formula & symmetry & method & cell volume per atom [Å3/atom] \\
\hline
tetragonal BaLaNiO$_{4}$ & I4mm & DFT-r2SCAN & 13.8 \\